crystal, symmetry, system, method, remark, result, observed
ordered Ga0.25Al0.75As, Cm, "[001], [010] shear strain component = +4.5%", DFT-LDA, without LO-TO splitting, top zone-centre optical mode 381 cm^-1, -
Si5C4Ge, P3m1, at 8 GPa, r2SCAN meta-GGA, -, cell volume per atom 11.5 Å³/atom, -
bismuth chloride, Pm-3m, (001) plane strained biaxially by +2%, GGA-PBEsol, -, calculated density 3.256 g cm⁻³; mean nearest-neighbor separation 2.709 angstrom; min. Cl–1NN distance 2.679 angstrom; distance from Cl to its farthest first-shell neighbor 2.739 angstrom; ε_zz (z normal to the (001) plane) -0.240 %, unstrained BiCl3 (Pna21): density = 4.75 g/cm³ (printed as specific gravity)
24R-silicon carbide, -, (0001) plane strained biaxially by -3%, GFN1-xTB (tight binding), -, average electron effective mass 0.58 m₀, "unstrained SiC (α, P63mc): electron mass = 0.6 m_e (averaged effective mass)"
YScAlN3, P3m1, -, MACE-MPA-0 (machine-learned potential), -, cell volume per atom 11.5 Å³/atom, -
Ta3Mn3Sb2, Pmm2, -, GGA-PBE, -, theoretical VBM–CBM gap 0.00 eV, -
Ga5AlN2P4, Cm, -1% uniaxial strain along [010], GGA-PBEsol, -, strain energy 0.855 meV atom⁻¹; uniaxial stress (tension positive) -1.609 GPa, -
ordered Sn1.5Ge1.5As4, R3, -, r2SCAN meta-GGA, -, cell volume per atom 25.4 Å³/atom, -
nickel fluoride, P42/mnm, constrained to the VF2 lattice, GGA-PBE, without LO-TO splitting, top zone-centre optical mode 415 cm^-1, -
cubic perovskite barium titanate, -, -, DFT-LDA, -, ν_VRH 0.236; longitudinal acoustic velocity (polycrystalline average) 7.577 km s⁻¹; aggregate shear-wave velocity V_S 4.455 km s⁻¹; θ_D from elastic constants 637.0 K, "BaTiO3 (P4mm): Poisson's ratio = 0.3 (ceramic, poled, 5.55 g/cm3), longitudinal speed of sound = 5.3 km/s (piezoelectric transducer material), transverse speed of sound = 2.9 km/s"
W3MoSi8, P2/m, -, r2SCAN meta-GGA, -, a 4.516 angstrom; unit cell dimension b 4.543 angstrom; c 7.850 angstrom; calculated density 8.992 g cm⁻³; mean nearest-neighbor separation 2.587 angstrom; cell angle beta (conventional cell) 90.37 degrees, -
ordered Si0.25Ge0.75C, P-43m, (111) plane strained biaxially by -1.5%, MACE-MPA-0 (machine-learned potential), -, cell volume per atom 11.7 Å³/atom, -
ordered In0.25Ga0.75S, P3m1, -, PET-OMAD-S (machine-learned potential), doubtful: it includes the strain energy of another functional's geometry, formation enthalpy -0.60 eV per atom, -
Ba2SnTiO6, P4/mmm, -1% biaxial strain in the (110) plane, GGA-PBEsol, doubtful, average electron effective mass 0.65 m₀, -
Ti2NF2Br, Pmmm, -, GGA-PBEsol, -, cell volume per atom 14.1 Å³/atom, -
Fe2Co2PdNi3, Pmm2, -, GGA-PBEsol, -, formation enthalpy -0.03 eV per atom, -
Hf2CN, P-3m1, -, r2SCAN meta-GGA, -, frequency of the lowest Γ-point optical mode (negative values denote imaginary frequencies) 135.1 cm^-1, -
Mn3Pd, P-6m2, -, r2SCAN meta-GGA, doubtful: it includes the strain energy of another functional's geometry, formation enthalpy 0.31 eV per atom, -
Co2As, P4/nmm, -, PET-OMat-S (machine-learned potential), -, bulk modulus 159 GPa, -
AuCuSn8, C222, +3% shear strain between [100] and [001], GGA-PBEsol, -, strain energy 2.728 meV atom⁻¹; shear stress 1.217 GPa, -
In2SbI, P63mc, -1% biaxial strain in the (0001) plane, PBE+D3(BJ), -, strain energy 1.112 meV atom⁻¹; mean in-plane stress (negative in compression) -0.457 GPa, -
CoCu, P63/mmc, "+1.5% (0001) biaxial strain, out-of-plane dimension fixed", GGA-PBEsol, -, theoretical VBM–CBM gap 0.00 eV, -
TiSi3C4, P3m1, -, GGA-PBEsol, -, cell volume per atom 11.0 Å³/atom, -
lead zirconate, Amm2, (001) plane strained biaxially by -1.6%, r2SCAN meta-GGA, -, distance from Zr to its farthest first-shell neighbor 2.226 angstrom; ε_zz (z normal to the (001) plane) 1.528 %, -